## (210)-oriented BaAg surface (Pnma, No. 62)
r²SCAN+rVV10 results
electron work function: 2.53 eV